crystal & case & functional & remark & segregation energy from the film's middle (negative if favorable) [eV per Nd] \\
\hline
free-standing HfO2 slab (parent phase: polar orthorhombic Pca21, orientation: (001), cation layers: 6) & polar along c, 1×2 in-plane supercell, 2 ion pairs adsorbed (OH⁻ on the positive side, H⁺ on the negative side), 2 substitutional neodymium on hafnium sites and 1 oxygen vacancy per 52 Å² supercell, dopants in the cation plane nearest the negative polar surface & LDA on r2SCAN+rVV10 geometries & the same calculation in r2SCAN+rVV10 missed its lab check; the doped film is only metastable with the dopants in the middle & -0.559 \\